{"compound": "Mo1 Nb1 S4", "space_group": "P2/m", "method": "r2SCAN+D3(BJ)", "mean distance d_avg of the 6 nearest atoms from the Mo site [angstrom]": 2.428}
{"compound": "Mo1 S4 Se2 Sn2", "space_group": "C2/m", "method": "r2SCAN+rVV10", "mean distance d_avg of the 6 nearest atoms from the Mo site [angstrom]": 2.520}
{"compound": "Mo1 S6 Sn1 Zr1", "space_group": "Cm", "method": "r2SCAN+D3(BJ)", "mean distance d_avg of the 6 nearest atoms from the Mo site [angstrom]": 2.439}
{"compound": "Mo1 Pt2 Se6", "space_group": "C2/m", "method": "r2SCAN+rVV10", "mean distance d_avg of the 6 nearest atoms from the Mo site [angstrom]": 2.595}